orthorhombic B$_4$N$_3$P (Amm2) was studied in AM05, where its computed E$_{gap}$ equals 0.40 eV.